Calculated properties

| Compound | Space group | Case | Functional | Result |
|---|---|---|---|---|
| BaB$_{2}$S$_{3}$O$_{13}$ | Pnma | T = 300 K | r2SCAN meta-GGA | lattice contribution to the thermal conductivity along b within one grain of size 100 nm 0.85 W/(m K); grain-interior phonon thermal conductivity parallel to c at 100 nm grain size 2.5 W/(m K) |
| Sc$_{2}$AuZn$_{2}$ | I4mm | - | r2SCAN meta-GGA | V$_{zz}$(Au) -16.8 ×10²¹ V/m²; η of the EFG at Au 0.00; magnitude of e²qQ/h at the Au site 222 MHz; highest pure quadrupole resonance frequency of gold 111 MHz |